Calculated properties

| crystal | symmetry | case | theory | theoretical energy band gap [eV] |
|---|---|---|---|---|
| GaCdSbSe | R3m | (112̄0) facet, slab thickness = 10.8 Å | HSE | 1.70 |